the Ti-Cu-Ag-Al compound Ti₄CuAgAl₆ in No. 12 was studied in EAM (force field) (remark: doubtful: it relaxed to a cell whose proportions differ from the given one's by over 8%), where its wavenumber of the lowest-lying optical phonon at the Brillouin zone centre (negative if imaginary) equals 61.92 cm-1.

the V-Al compound V₂Al in No. 69 was studied in DFT-PBEsol, where its N(E) within ~0.2 eV of EF equals 0.873 states/eV per atom, its average electron speed at the Fermi level equals 2.988 10⁵ m/s, its direction-averaged Drude plasma frequency equals 4.300 eV and its bulk resistivity × MFP, directional mean equals 10.55 10⁻¹⁶ Ω m².